When the reaction O-AlMeCl* + H2O2 → O-AlCl(OMe)* + H2O (oxidant's insertion; following O-H* + AlMe2Cl → O-AlMeCl* + CH4; the grafted Al is bonded to one O and one OH of the surface) on α-cristobalite SiO2(101) with 4.9 single silanols per nm² (1.63 nm² cell) is calculated with transition-state theory on r2SCAN+rVV10 (remark: not checked against measurements; a higher saddle may lie on the way), the log10 of the rate constant of crossing the barrier in s⁻¹ (from the adsorbed state, 300 °C) is 3.3 and the log10 of the rate constant of crossing the barrier in s⁻¹ (from the adsorbed state, 400 °C) is 4.7.